| Formula | Space group | System | Method | Remark | Result |
|---|---|---|---|---|---|
| ordered Ta0.75Nb0.25C | #12 | - | PET-OMAD-S (machine-learned potential) | without LO-TO splitting | highest optical phonon frequency at Γ 695 cm⁻¹ |
| HfNb2N3 | #123 | P = 4.5 GPa | r2SCAN meta-GGA | - | V/N 10.8 Å3/atom |
| FePdNi2 | #160 | -3% uniaxial deformation along [0001] | WC | - | density of states within about 0.2 eV of the Fermi energy 1.266 states/eV per atom; Fermi-surface average of vF 2.461 10⁵ m/s; spin polarisation near the Fermi level -72.55 %; highest spin moment of any atom 2.839 μB |
| Cr3TaCN3 | P3m1 | +0.8% uniaxial strain along [0001] | WC | - | density of states within about 0.2 eV of the Fermi energy 0.414 states/eV per atom |